1. sapphire (Al₂O₃), Ge replacing Al neighboring Cl replacing O, lowest formation energy configuration for each q: HSE06 hybrid DFT (remark: the supercell may bias an open shell's anisotropy; not checked against measurements) dE_f/dε_∥ ((001) biaxial strain, tension positive, charge state -1, EF = E_VBM) -816 meV/%, strain derivative of the defect formation energy for uniaxial stress along [100] (tensile strain positive), charge state -1, EF at the VBM, minimum over defect orientations -321 meV/%, maximum strain derivative of the defect formation energy over orientations, uniaxial tension along [100], charge state -1, Fermi level at the VBM -249 meV/%
2. baddeleyite-type HfO₂, Nb replacing Hf neighboring Lu replacing Hf, lowest formation energy configuration for each q: r2SCAN meta-GGA (remark: the supercell may bias an open shell's anisotropy; not checked against measurements) dE_f/dε_∥ ((001) biaxial strain, tension positive, charge state -1, EF = E_VBM) -88 meV/%, formation energy strain slope, uniaxial tension ∥ [100], q = -1, EF − E_VBM = 0 -65 meV/%
3. beta-Ga2O3 (C2/m), Fe on Ga's site next to Li on Ga's site, in its lowest form at each charge: DD-r2SCAN (remark: the supercell may bias an open shell's anisotropy; not checked against measurements) slope of the defect formation energy versus biaxial strain in the (001) plane (tensile positive) for charge state 0 17 meV/%, dE_f/dε (uniaxial stress ∥ [100], tensile ε > 0, q = 0) 23 meV/%